First-principles data

We ran r²SCAN+D3(BJ) on BrClCuLi4P (space group Imm2, no. 44) and found that its hole mass (harmonic mean over directions) is 0.841 m_e.

We ran r²SCAN+D3(BJ)-ATM on Ga2SeTe2 (space group Cc) and found that its hole mass (harmonic mean over directions) is 0.440 m_e.